Calculated properties

[r2SCAN+rVV10] HfO2 in the monoclinic P21/c phase, Sc substituting on 3.12% of cation sites and H on 1.56% of anion sites, unstressed, disorder represented by a single Hf31ScO63H quasirandom cell (remark: not checked against measurements): mean optical permittivity = 4.58
[r2SCAN meta-GGA] Zr-doped tetragonal HfO2 (P42/nmc) with 50% of the cation sites substituted, unstressed, disorder represented by a single Hf16Zr16O64 quasirandom cell (remark: not checked against measurements): mean optical permittivity = 4.91
[r2SCAN meta-GGA] monoclinic (P21/c) HfO2 with Y on 6.25% and Sc on 6.25% of cation sites and compensating vacancies on 3.12% of O sites, unstressed, disorder represented by a single Hf28Y2Sc2O62 quasirandom cell (remark: not checked against measurements): mean optical permittivity = 4.44
[r2SCAN+rVV10] monoclinic (P21/c) ZrO2 with Ge on 18.8% of the cation sites, stress-free, one quasi-random Zr26Ge6O64 cell (remark: not checked against measurements; the monoclinic phase is strongly distorted): mean optical permittivity = 4.76
[DFT-LDA] P21/c HfO2 with 6.25% of the cations replaced by Lu and 6.25% by Ta, unstressed, disorder represented by a single Hf28Lu2Ta2O64 quasirandom cell (remark: not checked against measurements): mean optical permittivity = 5.03
[r2SCAN+rVV10] Pca2₁ Hf0.5Zr0.5O2 with 6.25% Gd on cation sites and 3.12% F on anion sites, unstressed, disorder represented by a single Hf15Zr15Gd2O62F2 quasirandom cell (remark: not checked against measurements): mean optical permittivity = 4.79
[DFT (PBEsol)] Y–Ti co-doped polar o-phase HfO2 (Pca2_1) with Y on 12.5% and Ti on 6.25% of cation sites, compensated by vacancies on 3.12% of O sites, unstressed, disorder represented by a single Hf26Y4Ti2O62 quasirandom cell (remark: not checked against measurements; the polar phase is strongly distorted): mean optical permittivity = 5.10
[DFT-LDA] monoclinic P21/c ZrO2 with 3.12% cation-site Pb doping and 1.56% of O sites vacant for charge compensation, unstressed, disorder represented by a single Zr31PbO63 quasirandom cell (remark: not checked against measurements): mean optical permittivity = 5.39
[HSE06 hybrid DFT] polar orthorhombic (Pca21) HfO2 with Ce on 6.25% of the cation sites, with the dopants filling adjacent cation planes in turn, normal to the polar phase's b axis, stress-free, Hf30Ce2O64 cell (remark: not checked against measurements): mean optical permittivity = 4.50
[DFT-LDA] monoclinic P21/c HfO2 doped with 9.38% Ce on the cation sites, unstressed, disorder represented by a single Hf29Ce3O64 quasirandom cell (remark: not checked against measurements): mean optical permittivity = 5.22
[r2SCAN meta-GGA] monoclinic (P21/c) ZrO2 with Ga on 3.12% of the cation sites and F on 1.56% of the anion sites, stress-free, one quasi-random Zr31GaO63F cell (remark: not checked against measurements): mean optical permittivity = 4.80
[r2SCAN+rVV10] charge-compensated Lu-doped tetragonal ZrO2 (P42/nmc) with Lu on 6.25% of cation sites and vacancies on 1.56% of O sites, epitaxially strained to the (111) plane of the polar phase at +2% biaxial strain, in its own lowest-energy orientation, single Zr30Lu2O63 SQS (remark: not checked against measurements; the tetragonal cell is distorted, and is tetragonal only on average): mean optical permittivity = 4.98